DFT results

barium strontium oxide (BaSr2O3) (P-3m1) by r²SCAN+rVV10 → shear modulus 51 GPa, Young's modulus 129 GPa
ZnZrNb2O8 (C2/c) by r2SCAN → shear modulus 58 GPa, Young's modulus 153 GPa
ThPd2Si2 (I4/mmm), (103) surface by r2SCAN → work function 3.92 eV
barium yttrium selenide (BaY2Se3) (P-3m1) by r²SCAN+rVV10 → shear modulus 36 GPa, Young's modulus 92 GPa